First-principles data

compound; space group; case; method; result
RuO2; P42/mnm; As substituting for Ru, 1 in 8; DFT-PBEsol; substitution energy E_sub -0.11 eV
(001) orthorhombic RuNi4 surface; Immm; film thickness 6.2 Å; r2SCAN-L; work function 4.12 eV